Hf$_3$P (space group Cmcm, orthorhombic), (130) surface plane; DFT-r2SCAN; surface energy 1.93 J/m2
P-3m1 Ti2O(01-11) on Pm-3m SrTiO3(110); r2SCAN+rVV10 (remark: this method failed a lab check: work of separation); work of separation 2.02 J/m²
KAuO$_2$(010)/InP(100) interface; r2SCAN+rVV10; work of separation 0.617 J/m²; shortest distance across 2.31 Å; interface dipole -3.18 eV
Fm-3m BaS(100) on Pm-3m CsPbF3(100); r2SCAN+rVV10 with HSE06 band edges; valence offset (film less substrate) 0.603 eV; conduction offset (film less substrate) 0.907 eV
Au(100)/LaOBr(001) interface; r2SCAN+rVV10 (remark: this method failed a lab check: work of separation); work of separation 0.417 J/m²
Sc(0001) on LaScO3(100) (orthorhombic perovskite structure); r2SCAN+rVV10; spacing 1.33 Å
AgAlSe$_2$(101)/cubic CdSe(110) interface; r2SCAN+rVV10; work of separation 0.374 J/m²; shortest distance across 2.42 Å; interface dipole 0.364 eV
CdZnO (Cd fraction 0.25)/MgZnO (Mg fraction 0.375) interface, strained to ZnO (10$\bar{1}$0); HSE06 + spin-orbit coupling; electron barrier from the first layer into the second 0.980 eV; calculated first layer's gap 1.92 eV; calculated second layer's gap 3.31 eV
AlAs0.75Sb0.25/In0.375Al0.625As0.6875Sb0.3125 on In0.25Al0.75As(001); HSE06 + spin-orbit coupling; electron barrier from the first layer into the second 0.121 eV; hole barrier from the first layer into the second -0.442 eV; calculated first layer's gap 1.61 eV; calculated second layer's gap 1.29 eV
InP(110)/perovskite CaSnO$_3$(010) interface; r2SCAN+rVV10; work of separation 0.956 J/m²; shortest distance across 1.65 Å; interface dipole 0.331 eV
PbI$_2$(0001) [4H polytype]/rhombohedral MoS$_2$(0001) heterojunction; r2SCAN+rVV10 with HSE06 band edges; valence offset (film less substrate) -0.833 eV; conduction offset (film less substrate) -0.0454 eV
Fm-3m NaCl(100) on P-3m1 CaMg2Sb2(0001); r2SCAN+rVV10 with HSE06 band edges; valence offset (film less substrate) -4.90 eV; conduction offset (film less substrate) 0.613 eV
GaN/AlGaN (Al fraction 0.375) interface, strained to AlN (0001); HSE06 + spin-orbit coupling (remark: this method failed a lab check: barrier for holes); hole barrier from the first layer into the second 0.356 eV
Zr$_3$Te(110)/BeTe(110) interface; r2SCAN+rVV10 with HSE06 band edges (remark: this method failed a lab check: a barrier's change between two metals on one substrate); electron barrier 0.821 eV; hole barrier 1.56 eV
ML WSi$_2$N$_4$/Mg(0001) interface; r2SCAN+rVV10; unrelaxed work of separation 0.212 J/m²; spacing 3.86 Å; work function of the contact 3.89 eV; change of vacuum level on adding the sheet -0.295 eV
1L-HfS$_2$/1L-MoSe$_2$; r2SCAN+rVV10 with HSE06 band edges; electron barrier from the lower sheet into the upper -1.02 eV